DFT results

According to r²SCAN, Ba₃GeO₄ in Pnma, #62 has a net magnetization of 0.00 μ_B/atom.